DFT results

| formula | space group | system | lab value | method | remark | net magnetic moment μ [μB/atom] |
|---|---|---|---|---|---|---|
| FeMn$_{2}$Ti$_{3}$ | P4/mmm | - | - | r²SCAN | doubtful | 0.3 |
| AlCu$_{2}$Mn | Fm-3m | at the lattice parameters of MnNi$_{2}$Al | unstrained AlCu2Mn (Fm-3m): saturation moment per atom 1.02 μB (0 K) | TPSS | - | 0.8 |
| CoCu$_{2}$In$_{2}$Ni$_{3}$ | Fmmm | - | - | PBEsol | - | 0.1 |
| Ba$_{2}$LaO$_{6}$Ru | R-3 | under biaxial strain of +1.5% in the (0001) plane, other dimensions fixed | - | HISS | not the ground state | 0.3 |
| GaRhTiV | F-43m | - | - | PBEsol | - | 0.7 |
| Al$_{2}$Co$_{3}$Ge | P4/mmm | - | - | r²SCAN-L | - | 0.2 |
| Rb4RuO4 | C2/m | +2.25% shear strain between [100] and [010] | - | SCAN+rVV10 | - | 0.2 |
| Hf$_{2}$Mn$_{6}$Ta$_{3}$Zr | Cmmm | - | - | PBEsol | doubtful: it relaxed to a cell whose proportions differ from the given one's by over 8% | 0.1 |
| CaO$_{6}$OsRu | P312 | at the lattice parameters of SrOsRuO$_{6}$ | - | PBEsol+SOC | - | 0.0 |
| Br$_{5}$Cs$_{2}$MoO | I4mm | - | - | N12-SX | - | 0.1 |
| AcCuF6 | C2/m | at 5 GPa | - | PBEsol | - | 0.0 |
| I$_{4}$MgV | R-3m | +3.6% [11-20] uniaxial strain, lateral dimensions fixed | - | optB88-vdW+U | - | 0.5 |
| CaCuF$_{6}$ | R-3 | biaxial ε$_{∥}$ = +1.6%, (0001) plane | - | LDA | - | 0.1 |
| F$_{6}$MoNi | R-3 | - | - | r²SCAN | - | 0.0 |
| CoAl7 | Fm-3m | on the lattice of CoPd7 | - | LDA (VWN) | - | 0.0 |
| chromium(II) sulfide | P6$_{3}$/mmc | - | - | HSE06 | not the ground state | 2.0 |